DFT results

Within r²SCAN molecular dynamics, one impact of a neutral 5 eV Cl atom on uncovered Ru(0001) substrate (incident along the normal, aimed at a point 0.1 Å from the highest Ru atom, on a line that passes 0.10 Å from Ru at the top and 1.48 Å from Ru 2.0 Å below the top, slab at 0 K) (remark: not checked against measurements; one trajectory, not a mean) is found to have a relaxed vertical depth of the Cl left in or on the host, below its highest atom, negative above of -2.0 angstrom and a number of the slab's bonds left broken between the atoms that remain, after relaxing of 0.00.